HSE06 hybrid DFT run on CoAuS2 [R-3m] finished: computed band gap E_g = 1.29 eV
r2SCAN+rVV10 run on Ga3Nb3Sb5O17 [P-1], no spin finished: computed band gap E_g = 0.00 eV